Simulation summary

Task: estimate the r2SCAN meta-GGA result for Sr₂SbI (space group R3̄m, rhombohedral).
Answer: K0 24 GPa

Q: What does SevenNet-0 (machine-learned potential) give for InGeAlTe3 (space group P3m1)?
A: The K0 is 32 GPa.

Q: What does PET-OMAD-S (machine-learned potential) give for CuPd₂Mg (space group P4/mmm, tetragonal) (remark: doubtful: it relaxed to a cell whose proportions differ from the given one's by over 8%)?
A: The K0 is 132 GPa.

Q: What does DFT (PBEsol) give for ordered PtS₁.₇₅Te₀.₂₅ (space group R3m, rhombohedral)?
A: The K0 is 52 GPa.

Q: What does PET-OMAD-S (machine-learned potential) give for In₂Cd₄ZnS₈ (space group I4̄m2, tetragonal)?
A: The K0 is 46 GPa.

Task: estimate the PET-OMAD-S (machine-learned potential) result for ordered Mg₀.₂₅Hg₀.₇₅Se (space group P4̄3m, cubic).
Answer: K0 49 GPa

Q: What does r2SCAN meta-GGA give for Cd₂MgS₃ (space group P3̄m1, trigonal)?
A: The K0 is 82 GPa.

Task: estimate the PET-OMat-S (machine-learned potential) result for Nb6IrAl (space group Pm-3).
Answer: K0 177 GPa

Task: estimate the DFT (PBEsol) result for Ir₃RbCs₂S₆ (space group Cm, monoclinic).
Answer: K0 77 GPa

Q: What does Stillinger-Weber (force field) give for Zn₃Cd₂S₃Se₂ (space group Imm2, orthorhombic)?
A: The K0 is 69 GPa.

Q: What does PET-OMAD-S (machine-learned potential) give for YLaIn₄ (space group F4̄3m, cubic)?
A: The K0 is 61 GPa.

Q: What does HSE06 hybrid DFT give for CuMnP₄ (space group P2/m, monoclinic)?
A: The K0 is 152 GPa.

Q: What does DFT (PBEsol) give for CaAs₂O₆ (space group C2/m, monoclinic)?
A: The K0 is 27 GPa.

Task: estimate the PET-MAD-S 1.6 (machine-learned potential) result for AuZnRhSc (space group Pmmm, orthorhombic).
Answer: K0 137 GPa

Q: What does DFT (PBEsol) give for V₃TaHf₂N₆ (space group R32, rhombohedral)?
A: The K0 is 311 GPa.

Task: estimate the DFT (PBEsol) result for ordered Li₃As₀.₅P₀.₅ (space group P3̄m1, trigonal) (2/2 SL).
Answer: K0 39 GPa